Simulation summary

Calculations on In$_{3}$Se$_{2}$S [#8] (+2% biaxial strain in (100), no Poisson relaxation) with PBE+D3(BJ) yield an effective mass of electrons of 0.08 m₀. With GFN1-xTB (tight binding), we obtain for a sheet of WSe2 an effective mass of electrons of 0.47 m₀.